First-principles data

Hf2BiYO8 (space group P1, no. 1) was studied in r2SCAN meta-GGA, where its net moment equals 0.00 μB/atom.
Within r2SCAN meta-GGA, HfNF (space group P2_1/c, no. 14) is found to have a net moment of 0.00 μB/atom.
antiperovskite AlTi3N was studied in r2SCAN meta-GGA, where its net moment equals 0.00 μB/atom.
AlWMn2 (space group Fm-3m, no. 225) was studied in r2SCAN meta-GGA, where its net moment equals 1.29 μB/atom.
Within r2SCAN meta-GGA, Heusler Ru2TiAl (space group Fm-3m) is found to have a net moment of 0.00 μB/atom.
Cu2Ti2Y2O (space group I4/mmm, no. 139) was studied in r2SCAN meta-GGA, where its net moment equals 0.00 μB/atom.
Zr3P (space group Pnma) was studied in DFT (PBEsol), where its net moment equals 0.00 μB/atom.
Al2Sr3O6 (space group I4/mmm, no. 139) was studied in r2SCAN meta-GGA, where its net moment equals 0.00 μB/atom.
Within r2SCAN meta-GGA, NiAs-type MgS (space group P6_3/mmc, no. 194) is found to have a net moment of 0.00 μB/atom.
Within DFT (PBEsol), Al6MoZr (space group P4/mmm, no. 123) is found to have a net moment of 0.00 μB/atom.
Al2Ni2TaSc (space group C2/m, no. 12) was studied in r2SCAN meta-GGA (remark: the magnetic order is undecided), where its net moment equals 0.00 μB/atom.
Cd28O5S23 (space group P-4m2, no. 115) was studied in r2SCAN+rVV10, where its net moment equals 0.00 μB/atom.
Within DFT (PBEsol), Hf4In3O12 (space group R3, no. 146) is found to have a net moment of 0.00 μB/atom.
ZrTi4N (space group C2/c) was studied in r2SCAN meta-GGA, where its net moment equals 0.00 μB/atom.
YO (space group R-3m) was studied in r2SCAN meta-GGA, where its net moment equals 0.00 μB/atom.
Within r2SCAN meta-GGA, Ir2ErCa (space group P4/mmm, no. 123) (remark: 4f moments left out) is found to have a net moment of 0.00 μB/atom.
Zr9O10 (space group Cm, no. 8) was studied in r2SCAN meta-GGA, where its net moment equals 0.00 μB/atom.
bronze-phase TiO2 was studied in r2SCAN meta-GGA, where its net moment equals 0.00 μB/atom.
Within r2SCAN meta-GGA, Ga4Ti5O16 (space group C2/m) is found to have a net moment of 0.00 μB/atom.
Within DFT (PBEsol), Sc6Hg2N (space group Fm-3m) is found to have a net moment of 0.00 μB/atom.
ZnGa2GeP4 (space group P-42m) was studied in r2SCAN meta-GGA, where its net moment equals 0.00 μB/atom.
Mo2Ta3B2 (space group Cmmm, no. 65) was studied in r2SCAN meta-GGA, where its net moment equals 0.00 μB/atom.
FeHfSb (space group F-43m, no. 216) was studied in r2SCAN meta-GGA, where its net moment equals 0.33 μB/atom.
Os2Ru2ScDySi2C2 (space group Amm2, no. 38) was studied in r2SCAN meta-GGA (remark: 4f moments left out), where its net moment equals 0.00 μB/atom.
ordered ZnTe0.125Se0.25S0.625 (space group P-42m, no. 111) was studied in r2SCAN meta-GGA, where its net moment equals 0.00 μB/atom.
TeO3 (space group P-31c, no. 163) was studied in r2SCAN+rVV10, where its net moment equals 0.00 μB/atom.
Within r2SCAN meta-GGA, CoNi3Si8 (space group P4/mmm) is found to have a net moment of 0.00 μB/atom.
Within r2SCAN meta-GGA, AlRh4Ti (space group I4/mmm, no. 139) is found to have a net moment of 0.00 μB/atom.
Ti2MgN2 (space group P-3m1, no. 164) was studied in vdW-DF-cx, where its net moment equals 0.00 μB/atom.
Bi13Sc26La (space group P4mm, no. 99) was studied in r2SCAN+rVV10 (remark: the magnetic order is undecided), where its net moment equals 0.11 μB/atom.
ZnIn2SnN4 (space group Pmn21) was studied in r2SCAN meta-GGA, where its net moment equals 0.00 μB/atom.
Al7Pt2Nd3 (space group R-3m, no. 166) was studied in r2SCAN meta-GGA (remark: 4f moments left out), where its net moment equals 0.00 μB/atom.